Simulation summary

## cubic vanadium(II) chloride (space group Fd-3m)
r2SCAN+U results
crystal density: 3.00 g/cm³
energy relative to the most stable decomposition products: -224 meV/atom
measured: VCl2 (hexagonal, P-3m1): density = 3.09 g/cm³

## C15 TaV2 (space group Fd-3m)
DFT-PBE results
bulk modulus: 198 GPa
measured: bulk modulus = 200 GPa (C15, at low temperatures)

## rhombohedral YZr2B5H (space group R-3m)
DFT-r2SCAN results
energy relative to the most stable decomposition products: 57 meV/atom
D(E_F): 0.19 per eV per atom

## ZrCrB8 (space group Pmmm)
DFT-r2SCAN results
total magnetic moment per atom: 0.00 Bohr magnetons per atom

## orthorhombic CsRbPb2F6 (space group Pmc21)
r2SCAN+rVV10 results
crystal density: 6.12 g/cm³
atomisation energy per atom: 4.03 eV per atom

## trigonal Mn3Ni3GeAs2 (space group P3m1)
DFT-r2SCAN results
formation energy: -0.36 eV per atom

## monoclinic Na2HgSnS4 (space group Pc)
DFT-PBE results
calculated band gap: 1.61 eV

## monoclinic AgCoF3 (space group C2/c)
r2SCAN+U results
calculated direct band gap: 2.07 eV